Computed values

ordered Hf<sub>0.75</sub>Ti<sub>0.25</sub>Se<sub>2</sub>, 2D slab
functional: r²SCAN
unit-cell edge length a: 3.729 Å
unit-cell parameter b: 12.90 Å
thickness d from the bottommost to the topmost atom: 3.156 Å

(0001)-oriented InAg<sub>3</sub> surface (#194), 9.5 Å thick
functional: DFT-LDA
workfunction: 4.76 eV

Al<sub>3</sub>Cu<sub>2</sub>Ni (#123), gold at the copper position, sublattice concentration 1/8
functional: MS-B86bl
density of states N(E) averaged over approximately E<sub>F</sub> ± 0.4 eV: 0.237 states/eV per atom

RuLuNaH<sub>6</sub> (#216), neutral sodium vacancy, 36-atom supercell, elemental reference states
functional: BLYP
remark: doubtful: it includes the strain energy of another functional's geometry
formation enthalpy: 3.05 eV

Ni<sub>9</sub>Nb<sub>3</sub>Ti<sub>2</sub>Zr (#1)
functional: r²SCAN
atomic volume: 13.4 Å^3/atom

In2PAs (Pmn21), (100) surface, 6.3 Å film
functional: HISS
remark: doubtful: it includes the strain energy of another functional's geometry
surface energy per unit area: 0.73 J/m²

Sn<sub>2</sub>Ru<sub>2</sub>Mg (#127)
functional: MACE-MPA-0 (machine-learned potential)
elastic constant C<sub>11</sub>: 133.9 GPa
elastic constant C<sub>12</sub>: 159.8 GPa
elastic constant C<sub>13</sub>: 105.3 GPa
elastic constant C<sub>33</sub>: 197.1 GPa
elastic constant C<sub>44</sub>: 53.25 GPa

SrCo4Ge6, (001) film, about 8 Å thick (on the ordered crystal's own axes), with Pb for the outermost Ge
functional: MGGAC
workfunction: 4.43 eV